HSE06 gives a Si atom (bonded to 3 N at 1.67 to 1.70 Å and 1 Se at 2.72 Å; bonded to the added Se; 5.8 Å into the amorphous Si3N4 from the other interface) at an N dangling bond (backed by two Si) with Se in place of the N (charge +2; 5.3 Å into the amorphous Si3N4 from the interface) in a stack of SiO2/Si3N4 (remark: one small model of the interface) an intrinsic-atomic-orbital (IAO) charge of Si (ground state) of 1.42 e.
HSE06 gives a Si atom (bonded to 4 N at 1.69 to 1.90 Å; 3.3 Å from the defect's centre; 1.4 Å into the amorphous Si3N4 from the interface) at an N vacancy (charge +1; 1.2 Å into the amorphous Si3N4 from the interface) in a stack of (111)Si/Si3N4 structure (remark: one small model of the interface; atoms move off their sites) an intrinsic-atomic-orbital (IAO) charge of Si (ground state) of 1.46 e.
HSE06 predicts that a Si atom (bonded to 1 O at 1.83 Å and 3 C at 1.85 to 1.86 Å; 1.9 Å from the defect's centre; 2.3 Å into the 4H-SiC from the interface) at a C vacancy (charge +1; spin moment 1 μB; 2.2 Å into the 4H-SiC from the interface) in a stack of SiO2 layer on the 4H-SiC(11-20) surface (remark: one small model of the interface; atoms move off their sites) has an intrinsic-atomic-orbital (IAO) charge of Si (ground state) of 1.19 e.
HSE06 predicts that a Si atom (bonded to 3 O at 1.60 to 1.68 Å and 1 Si at 2.34 Å; 3.3 Å from the defect's centre; 1.2 Å into the amorphous SiO2 from the interface) at an O vacancy with added Cl (charge -1; 0.1 Å into the amorphous SiO2 from the interface) in a stack of o-Hf0.5Zr0.5O2(100)/a-SiO2 heterostructure (remark: one small model of the interface; the alloy is an ordered stand-in; includes a wider rearrangement of the stack; atoms move off their sites) has an intrinsic-atomic-orbital (IAO) charge of Si (ground state) of 1.34 e.
HSE06 gives a Si atom (bonded to 3 O at 1.63 to 1.65 Å and 1 B at 2.02 Å; bonded to the added B; 0.3 Å into the Si from the interface) at a Si dangling bond (backed by three Si, a model of the Pb1 centre) with B in place of the Si (charge -1; spin moment 1 μB; 1.0 Å into the Si from the interface) in a stack of (001)Si/SiO2 structure (remark: one small model of the interface) an intrinsic-atomic-orbital (IAO) charge of Si (ground state) of 1.51 e.